Computed values

At the scalar-relativistic CCSD(T) level, a free pair of neutral niobium and gold atoms (lowest electronic state found, relative to the separated-atom limit) (remark: not checked against measurements) shows an interaction energy (0.35 Å apart) of 10854.7 eV, an interaction energy (0.8 Å apart) of 695.4 eV, an interaction energy (0.9 Å apart) of 417.7 eV, an interaction energy (1 Å apart) of 255.7 eV, an interaction energy (1.1 Å apart) of 159.3 eV and an interaction energy (1.2 Å apart) of 100.5 eV. At the scalar-relativistic r²SCAN level, a free pair of neutral gallium and molybdenum atoms (lowest electronic state found, relative to the separated-atom limit) (remark: not checked against measurements) shows an interaction energy (0.3 Å apart) of 8275.9 eV, an interaction energy (0.35 Å apart) of 5574.0 eV, an interaction energy (0.4 Å apart) of 3855.5 eV, an interaction energy (0.45 Å apart) of 2760.1 eV, an interaction energy (0.5 Å apart) of 2037.4 eV and an interaction energy (0.6 Å apart) of 1081.0 eV. At the scalar-relativistic MP2 level, a free pair of neutral iron and cobalt atoms (lowest electronic state found, relative to the separated-atom limit) (remark: not checked against measurements) shows an interaction energy (0.25 Å apart) of 7590.6 eV, an interaction energy (0.3 Å apart) of 4893.9 eV, an interaction energy (0.35 Å apart) of 3329.1 eV, an interaction energy (0.4 Å apart) of 2361.0 eV, an interaction energy (0.45 Å apart) of 1628.4 eV and an interaction energy (0.5 Å apart) of 1130.8 eV. According to scalar-relativistic r²SCAN, a free pair of neutral carbon and silver atoms (lowest electronic state found, relative to the separated-atom limit) (remark: not checked against measurements) has an interaction energy (1 Å apart) of 37.40 eV, an interaction energy (1.1 Å apart) of 22.28 eV, an interaction energy (1.2 Å apart) of 12.94 eV, an interaction energy (1.3 Å apart) of 7.042 eV, an interaction energy (1.4 Å apart) of 3.312 eV and an interaction energy (1.5 Å apart) of 0.978 eV. At the scalar-relativistic LDA level, a free pair of neutral iron and barium atoms (lowest electronic state found, relative to the separated-atom limit) (remark: not checked against measurements) shows an interaction energy (2.2 Å apart) of -2.264 eV. At the scalar-relativistic Hartree-Fock level, a free pair of neutral magnesium and tin atoms (lowest electronic state found, relative to the separated-atom limit) (remark: not checked against measurements) shows an interaction energy (0.5 Å apart) of 1149.5 eV, an interaction energy (0.6 Å apart) of 664.0 eV, an interaction energy (0.7 Å apart) of 413.5 eV, an interaction energy (0.8 Å apart) of 267.7 eV, an interaction energy (0.9 Å apart) of 168.9 eV and an interaction energy (1 Å apart) of 106.9 eV. At the scalar-relativistic CCSD(T) level, an isolated pair of neutral Si and Sn atoms (lowest electronic state found, relative to the separate atoms) (remark: not checked against measurements) shows an interaction energy (1.3 Å apart) of 30.85 eV, an interaction energy (1.4 Å apart) of 20.23 eV, an interaction energy (1.5 Å apart) of 12.89 eV, an interaction energy (1.6 Å apart) of 7.764 eV, an interaction energy (1.8 Å apart) of 1.779 eV and an interaction energy (2 Å apart) of -0.833 eV. At the scalar-relativistic CCSD(T) level, a free pair of neutral fluorine and platinum atoms (lowest electronic state found, relative to the separated-atom limit) (remark: not checked against measurements; lacks spin-orbit coupling, which matters here) shows an interaction energy (1.4 Å apart) of 3.749 eV, an interaction energy (1.5 Å apart) of 0.078 eV and an interaction energy (1.6 Å apart) of -1.927 eV.